Simulation summary

MACE-MPA-0 (machine-learned potential) gives SnGeO4 (space group Immm) an E_f of -1.76 eV/atom.
PBE+D3(BJ) predicts that a sheet of HfZrVSe6 (space group P3m1) (1 layer) has an E_f of -0.76 eV/atom.
DFT (PBEsol) predicts that Pd4Se5S3 (space group R3) (remark: doubtful: it includes the strain energy of another functional's geometry) has an E_f of -0.27 eV/atom.
PET-MAD-S 1.6 (machine-learned potential) predicts that Al3Ga3As4P2 (space group Cm) has an E_f of -0.55 eV/atom.
PET-OMAD-S (machine-learned potential) gives α-GeSe (space group Pnma) (remark: doubtful: it includes the strain energy of another functional's geometry) an E_f of -0.23 eV/atom. As measured, GeSe (Pnma) has a formation enthalpy of -0.261 eV/atom (298.15 K, fluorine combustion calorimetry).
DFT (PBE) gives Co5Cu (space group Cm) an E_f of 0.07 eV/atom.
DFT (PBEsol) gives Zr6CO (space group P312, No. 149) an E_f of -0.98 eV/atom.
rev-vdW-DF2 gives SnSTe (space group P3m1, No. 156) an E_f of -0.23 eV/atom.
DFT (PBEsol) predicts that Ga3Al2PAs4 (space group Cm, No. 8) has an E_f of -0.39 eV/atom.
DFT (PBEsol) predicts that Na3S2O (space group P3, No. 143) has an E_f of -0.98 eV/atom.
MACE-MPA-0 (machine-learned potential) predicts that an atomically thin sheet of Bi4Sb2Se6Te3 has an E_f of -0.30 eV/atom.
DFT (r2SCAN) gives zircon-type LuVO4 an E_f of -3.25 eV/atom.